| Compound | Symmetry | Theory | Result |
|---|---|---|---|
| MgRh3C | Pm-3m, cubic | DFT-r2SCAN | ⟨q_Bader⟩(Mg) 1.62 e; ⟨q_Bader⟩(Rh) -0.28 e; ⟨q_Bader⟩(C) -0.78 e |
| BiNb3Te3 | P63/m, hexagonal | r2SCAN+rVV10 | ⟨q_Bader⟩(Bi) -0.76 e; ⟨q_Bader⟩(Nb) 0.94 e; ⟨q_Bader⟩(Te) -0.69 e |